| Compound | Case | Theory | Remark | (0/-1) charge transition level above the VBM of In$_{0.5}$Ga$_{0.5}$As [eV] | Distance below the In$_{0.5}$Ga$_{0.5}$As CBM of the Fermi level at which charge states 0 and -1 have equal formation energy [eV] | Trap energy E$_T$ − E$_V$ for the 0/-1 transition, with respect to the a-Al$_2$O$_3$ valence band [eV] | Energy from the 0/-1 transition level up to the amorphous Al$_2$O$_3$ CBM [eV] |
|---|---|---|---|---|---|---|---|
| As dangling-bond centre with one As, one Ga and one In neighbour near the interface of Al$_2$O$_3$ and As-terminated In$_{0.5}$Ga$_{0.5}$As(001) | 0.9 Å into the In0.5Ga0.5As from interface 1, the upper As-terminated (001) face of In0.5Ga0.5As against Al2O3 | HSE06 | one site in one model; the carrier is trapped on other atoms nearby; this method failed its lab check on Si and SiC | 0.14 | 0.38 | 4.21 | 1.22 |